Q: What does PBE give for cubic Cd3O4Sr in Pm-3m?
A: The compression modulus is 110 GPa.

Q: What does PBEsol give for rhombohedral Fe2Pt in R32 (on the lattice of Ru2Pt)?
A: The net spin moment is 1.9 μB/atom.

Q: What does r2SCAN give for CuPt-ordered GaInSb2 (+1% uniaxial strain along [11-20]) (remark: doubtful: it includes the strain energy of another functional's geometry)?
A: The strain energy per atom is 0.017 meV atom⁻¹.

Task: estimate the PET-OMat-S+D3(BJ) (machine-learned potential) result for trigonal BiCaMg2P in P3m1.
Answer: atomic volume 25 Å³/atom

Q: What does PBEsol give for Au2AgInSn4 in P2/m?
A: The atomic volume is 24 Å³/atom.

Task: estimate the PBEsol result for Sr2HfZrO6 in P4/mmm.
Answer: unit cell dimension a 4.114 angstrom, lattice parameter c 8.231 angstrom, density 6.447 g/cm3, mean nearest-neighbour (NN) spacing 2.222 angstrom, minimum first-shell coordination distance d_min of Zr 2.057 angstrom and longest Zr–neighbour distance in the first coordination sphere 2.071 angstrom

Q: What does PBEsol give for beta-molybdenum monoboride?
A: The electronic density of states near the Fermi level (within about 0.2 eV) is 0.462 states/eV per atom and the average Fermi velocity is 5.721 10⁵ m/s.

Q: What does PET-MAD-S 1.6 (machine-learned potential) give for orthorhombic As4GaIn7P4 in Pmm2 (+1.6% biaxial strain in the (001) plane)?
A: The strain energy per atom is 3.284 meV atom⁻¹ and the average in-plane stress (σ_xx + σ_yy)/2 (tensile > 0) is 1.237 GPa.

Q: What does PBEsol give for ZnS in R3m (at 12 GPa)?
A: The computed energy band gap is 2.6 eV.
Measurements on ZnS (β, zincblende, F-43m) at ambient pressure find a band gap of 3.84 eV.

Task: estimate the PBEsol result for rhombohedral C4NbZr3 in R-3m (-1% biaxial strain in the (0001) plane).
Answer: electronic density of states near the Fermi level (within about 0.2 eV) 0.268 states/eV per atom, strain energy per atom 4.309 meV atom⁻¹ and average in-plane stress (σ_xx + σ_yy)/2 (tensile > 0) -5.518 GPa

Q: What does PW91 give for trigonal Co2W in P-3m1 (on the lattice of WMo2)?
A: The net spin moment is 0.8 μB/atom.

Q: What does PBEsol give for tetragonal Co3Pt2W5 in P4/mmm (on the lattice of Fe5Co3Pt2)?
A: The computed energy band gap is 0.0 eV.

Task: estimate the PBEsol result for VRu5Co4 in P4/mmm (on the lattice of VFe5Co4).
Answer: net spin moment 0.6 μB/atom

Q: What does r2SCAN give for hexagonal BiGaO3 in P6_3/mmc (at 3 GPa)?
A: The computed energy band gap is 1.7 eV.

Q: What does PBEsol give for orthorhombic GeMgO2 in Amm2?
A: The longest Ge–neighbour distance in the first coordination sphere is 2.172 angstrom.

Task: estimate the r2SCAN result for tetragonal AsBiLi6 in P4/mmm.
Answer: formation enthalpy -0.7 eV atom⁻¹